Calculated properties

| crystal | system | method | remark | Ns↑ − Ns↓ in the atom's PAW sphere [electrons] | p-projected spin density integrated over the atomic PAW sphere [electrons] | d contribution to the atomic spin moment inside the PAW sphere [electrons] |
|---|---|---|---|---|---|---|
| InGaZnO4 (amorphous, quench rate = 270 K/ps) | In atom (neighbours O at 2.05, 2.08, 2.10 and 2.24 Å; nearest metal Ga at 2.94 Å; 2.4 Å from the defect) at an O vacancy (charge +1; the missing O was bonded to 2 In and 1 Ga; nearest metals In at 1.1 Å, In at 2.4 Å, Ga at 2.9 Å, Ga at 3.3 Å and Zn at 3.7 Å) | DFT-r2SCAN | a learned potential made the glass; the structure isn't a minimum in HSE06; this form is never the stable one in HSE06 | 0.038 | 0.042 | 0.010 |